| Crystal | Space group | Theory | Result |
|---|---|---|---|
| Nd2Tl | P63/mmc | r2SCAN | nearest-neighbour bond length d(Nd–Tl) 3.21 Å; NN Nd–Nd separation 3.47 Å |
| lanthanum hafnium platinum germanide La2HfPt3Ge4 | P-4m2, No. 115 | r2SCAN | absorptive part of the interband relative permittivity at 3 eV 12; absorptive part of the interband relative permittivity at 5 eV 8.8 |
| La12Co5Ir intermetallic | C2/m, No. 12 | r²SCAN+rVV10 | ⟨V_Bader⟩(La) 32.3 Å³; ⟨V_Bader⟩(Co) 25.1 Å³; ⟨V_Bader⟩(Ir) 33.5 Å³ |
| Ca3Rh2Sn7 intermetallic | Cmmm, No. 65 | r2SCAN | Fermi-level DOS including spin-orbit effects 0.47 per eV per atom |
| Sc4CO2N | I4/mmm, No. 139 | r2SCAN | absorptive part of the interband relative permittivity at 0.5 eV 3.6; absorptive part of the interband relative permittivity at 0.75 eV 5.0; absorptive part of the interband relative permittivity at 1 eV 4.6; absorptive part of the interband relative permittivity at 1.25 eV 3.8; absorptive part of the interband relative permittivity at 1.5 eV 2.5; absorptive part of the interband relative permittivity at 2 eV 4.3 |
| ZnS2O6·6H2O | P-1 | HSE06 | theoretical min. direct gap 7.32 eV; theoretical Eg (with SOC) 7.19 eV |
| potassium bismuth copper chloride KBiCu2Cl6 | R-3, No. 148 | r²SCAN+rVV10 shifted to the HSE06 gap | ordinary refractive index at 589 nm 2.06; real part of the refractive index for E ∥ c at 589 nm 1.86 |
| silver copper selenide Ag6CuSe4 | I-42m, No. 121 | r2SCAN | plasma frequency 3.05 eV; RMS Fermi velocity 4.91 ×10⁵ m/s; resistivity–mean free path product (ρλ) 28.3 ×10⁻¹⁶ Ω m²; lowest plasma frequency ωp 0.81 eV; Drude plasma energy (maximum over directions) 3.70 eV; resistivity–mean free path product along the best axis 19.5 ×10⁻¹⁶ Ω m² |
| Cs3K3MnBr8 | R-3m | r²SCAN+U+rVV10 | electron DOS mass mde 0.28 m_0; effective density of states for electrons at T = 300 K 3.8e+18 cm⁻³; E(next same-spin CB) − E(lowest CB) 1.16 eV; separation between Ec↑ and Ec↓ 0.27 eV; mh* 24 m_0; mh* (DOS) 12 m_0 |
| Ba2Ti6O13 | C2/m | r²SCAN+U | rigidity modulus 69.6 GPa; modulus of elasticity 179 GPa; Poisson's ratio 0.28; density 4.74 g cm⁻³; modulus of hydrostatic compression 131 GPa; elastic anisotropy index Aᵁ 0.49 |
| Ti3Zn7 intermetallic | C2/m, No. 12 | r2SCAN | cell volume per atom 14.7 Å3/atom |
| HfTi3In3 intermetallic | P63/m, No. 176 | r2SCAN | ΔEf -0.16 eV/atom |